We ran DFT (r2SCAN) on the (100) surface of BaO4 (C2/c) (4.9 Å film) and found that its surface energy γ is 0.36 J/m^2. When the (10-10) surface of hexagonal Na3P (P63/mmc) (12.8 Å film) is calculated with PET-OMat-S (machine-learned potential), the surface energy γ is 0.71 J/m^2. We ran DFT (LDA) on As1 Ga3 N1 Sb1(100) (Imm2) (film thickness 5.6 Å) (remark: doubtful: it includes the strain energy of another functional's geometry) and found that its surface energy γ is 0.70 J/m^2. When Co3 Fe1 Ni3(112̄0) (R3m) (film thickness 4.9 Å) is calculated with DFT (r2SCAN), the surface energy γ is 2.44 J/m^2. When Zn3 Zr2(100) (P4/mbm) (film thickness 6.5 Å) is calculated with r2SCAN+D3(BJ)-ATM, the surface energy γ is 2.02 J/m^2. We ran DFT (r2SCAN) on C1 Ga6 Hf10(101̄1) (P3̄1m) (film thickness 8.7 Å) and found that its surface energy γ is 2.07 J/m^2. When the (100) surface of Mg4MnSTe4 (I-4) (9.8 Å film) is calculated with PET-OMat-S+D3(BJ) (machine-learned potential), the surface energy γ is 0.72 J/m^2. We ran DFT (PBEsol) on Pd8 Pt2 Rh1(001) (C2/m) (film thickness 17.7 Å) and found that its surface energy γ is 2.22 J/m^2. We ran r2SCAN+rVV10 on the (100) surface of NaCoF3 (Pnma) (11.2 Å film) (remark: not the ground state; doubtful: it includes the strain energy of another functional's geometry) and found that its surface energy γ is 0.76 J/m^2. We ran DFT (PBEsol) on Cs1 H4 K1 Pd1(100) (I4̄m2) (film thickness 6.1 Å) and found that its surface energy γ is 0.13 J/m^2. We ran DFT (PBEsol) on N4 Ti1 Zr3(100) (I4/mmm) (film thickness 11.2 Å) and found that its surface energy γ is 1.54 J/m^2. We ran PET-OMat-S (machine-learned potential) on Co2 Cu1 Sc4(101̄1) (R3̄m) (film thickness 11.2 Å) and found that its surface energy γ is 1.35 J/m^2. When La1 O2(010) (Amm2) (film thickness 7.4 Å) is calculated with DFT (LDA) (remark: doubtful: it includes the strain energy of another functional's geometry), the surface energy γ is 1.33 J/m^2. When N4 Ti2 V1 Zr1(112̄0) (R3̄m) (film thickness 4.5 Å) is calculated with MACE-MPA-0 (machine-learned potential), the surface energy γ is 2.32 J/m^2. We ran N12 on Fe1 Ga1 Zr4(110) (P4/mcc) (film thickness 13.7 Å) (remark: doubtful: it includes the strain energy of another functional's geometry) and found that its surface energy γ is 1.72 J/m^2. We ran DFT (r2SCAN) on Al1 Mo1 Ru1(110) (I4mm) (film thickness 4.2 Å) and found that its surface energy γ is 2.63 J/m^2. When N3 Sc2 Zr1(112̄0) (P3̄m1) (film thickness 9.5 Å) is calculated with DFT (r2SCAN), the surface energy γ is 3.04 J/m^2. When Au1 Bi2 Y1(101) (P4/nmm) (film thickness 8.3 Å) is calculated with DFT (PBEsol), the surface energy γ is 0.70 J/m^2. We ran r2SCAN+D3(BJ) on Hf1 O1 Ti2(100) (Cmmm) (film thickness 6.9 Å) and found that its surface energy γ is 2.40 J/m^2. We ran SevenNet-l3i5 (machine-learned potential) on C2 La2 O1(010) (C2/c) (film thickness 8.6 Å) and found that its surface energy γ is 0.64 J/m^2. We ran hybrid DFT (HSE06) on Al1 Ni2 P1(001) (P2₁/c) (film thickness 7.8 Å) (remark: doubtful: it includes the strain energy of another functional's geometry) and found that its surface energy γ is 2.05 J/m^2. We ran DFT (r2SCAN) on Ni4 Ta3(100) (I4/mmm) (film thickness 7.8 Å) and found that its surface energy γ is 3.12 J/m^2. We ran SevenNet-l3i5 (machine-learned potential) on Al4 Cr2 Zr1(101) (I4/mmm) (film thickness 3.9 Å) and found that its surface energy γ is 1.68 J/m^2. We ran DFT (LDA) on the (001) surface of Zn4Ga5Al2 (C2/m) (12.1 Å film) (remark: doubtful: it includes the strain energy of another functional's geometry) and found that its surface energy γ is 1.11 J/m^2.